First-principles data

Formula  System  Method  Remark  ²⁹Si isotropic hyperfine coupling constant [MHz]  Anisotropic part b of the silicon-29 hyperfine interaction (where A∥ = a + 2b) [MHz]
diamond cubic elemental silicon  Bi_Si defect, charge 0, spin 1/2, about Td symmetry, nucleus: Si with 4 Si at 2.36 Å, 6.67 Å from the atom with the most spin, mean of 4 alike  hybrid DFT (HSE06)  the cell is far too small for this state; the isotropic part lacks core polarization  -6.39  -0.08
4H-carborundum  (Sc_Si–F_i) defect complex, 4H polytype, charge +1, spin 1/2, on the quasi-cubic site of Si, about Cs symmetry, nucleus: Si with 4 C at 1.84 to 1.97 Å and 1 Sc at 2.60 Å, 1.88 Å from the atom with the most spin  r2SCAN on HSE06 geometries  the isotropic part lacks core polarization  18.7  -1.03